DFT results

With PBEsol+DMFT, we obtain for the manganese iron rhodium germanide MnFeRhGe (F-43m) a largest screened d-shell local moment in the paramagnetic phase of 3.443 μB and a maximum short-time (τ = 0) d-shell moment of 3.624 μB.

With SevenNet-0 (machine-learned potential), we obtain for TaPd7 (I4/mmm) (+1.5% biaxial strain in the (110) plane) a strain energy per atom of 4.543 meV per atom and an average in-plane normal stress (+ tensile, − compressive) of 3.051 GPa.